Simulation summary

Ag<sub>3</sub>Sc<sub>3</sub>SnSe<sub>8</sub> (R-3m, rhombohedral)
functional: r²SCAN
bulk over shear modulus: 2.95
longitudinal sound speed: 3.82 km/s
transverse sound speed: 1.85 km/s
mean sound speed: 2.07 km/s
Debye temperature: 216 K
minimum lattice thermal conductivity: 0.51 W/(m K)

tetragonal YMn2GeSi (I4mm)
functional: r²SCAN
remark: metallic, and in good metals electrons carry most of the heat
bulk over shear modulus: 1.51
longitudinal sound speed: 5.46 km/s
transverse sound speed: 3.23 km/s
mean sound speed: 3.58 km/s
Debye temperature: 411 K
minimum lattice thermal conductivity: 0.99 W/(m K)